{"compound": "Er2Ni2In", "space_group": "Cmmm", "system": "(001) surface, ending in 2 Er over Ni2In and, on the other side, ending in Ni2In over 2 Er", "method": "DFT-r2SCAN", "surface energy γ̄ (mean of top and bottom surfaces) [J/m2]": 1.56, "mean tensile surface stress averaged over in-plane directions [N/m]": 1.2}